CdHg2S2Se [C2], Br on the Se site (BrSe), site fraction 1/4 / MACE-MPA-0+D3(BJ) (machine-learned potential) / substitution energy -0.44 eV
MgO2 [Pa-3], Ga substituting for Mg, 1 in 16 / DFT (PBEsol) / substitution energy 3.79 eV
Fe2GaSi [P4/mmm], Al on the Fe site (AlFe), site fraction 1/16 / BEEF-vdW (remark: doubtful: it includes the strain energy of another functional's geometry) / substitution energy 1.05 eV
ZnSnAsSb [Cc], Pb on the Sn site (PbSn), site fraction 1/8 / SCAN+rVV10 (remark: doubtful: it includes the strain energy of another functional's geometry) / substitution energy 0.37 eV
ZrTiSe4 [P2/m], Al on the Zr site (AlZr), site fraction 1/4 / r2SCAN+D3(BJ) / substitution energy 2.80 eV
HfNb2P [Cmcm], Zr substituting for Hf, 1 in 6 / r2SCAN meta-GGA / substitution energy -0.11 eV
M-type LuTaO4 [C2/c], Ir substituting for Lu, 1 in 4 / HSE06 hybrid DFT / substitution energy 10.11 eV
Cd3Zn2SeTe4 [F222], P on the Te site (PTe) (next to 2 Cd and 2 Zn), site fraction 1/12 / r2SCAN+SOC (remark: doubtful: it includes the strain energy of another functional's geometry) / substitution energy 1.41 eV
Sc2ZnGa [P4/mmm], In substituting for Ga, 1 in 8 / PET-OMat-S (machine-learned potential) / substitution energy 0.47 eV
Ta7Cu6 [R-3m], Zr on the Ta site (ZrTa) (12-fold site), site fraction 1/28 / DFT (PBEsol) / substitution energy 0.19 eV
RhBiS2 [R-3m], Se on the S site (SeS), site fraction 1/14 / DFT-LDA (remark: doubtful: it includes the strain energy of another functional's geometry) / substitution energy 0.63 eV
ZnIn2SnAs4 [I-42m], Ga substituting for Zn, 1 in 4 / DFT (PBEsol) (remark: doubtful) / substitution energy 0.23 eV
Sb4AsTe7 [P-3m1], Ge on the As site (GeAs), site fraction 1/4 / rVV10 / substitution energy -0.60 eV
α-Pt2Si, Bi on the Pt site (BiPt), site fraction 1/32 / vdW-DF3-opt1 (remark: doubtful: it includes the strain energy of another functional's geometry) / substitution energy 3.99 eV
beta-SeO2 [Pmc2_1], vanadium on the Se site (site 2 of 2), site fraction 1/8 / r2SCAN-L (remark: doubtful: it includes the strain energy of another functional's geometry) / substitution energy -4.75 eV
chalcopyrite AgGaS2 [I-42d], W substituting for Ga, 1 in 10 / r2SCAN meta-GGA / substitution energy 2.95 eV